DFT results

cadmium mercury sulfide (CdHg2S3) (space group P3m1), neutral Hg-site vacancy (site 1 of 2), supercell size: 24 atoms
functional: DFT-PBEsol
remark: doubtful: the moment doesn't fit the electron count, so bands are partly filled on this k-mesh
M_tot per cell: 0.747 Bohr magnetons
largest on-site spin moment: 0.064 Bohr magnetons

zinc-blende GaAs (space group F-43m), (110) surface, 10.0 Å film
functional: DFT-PBEsol
surface energy per unit area: 0.7 J/m²
lab value: surface energy = 0.86 J/m² (zinc-blende, (110) face)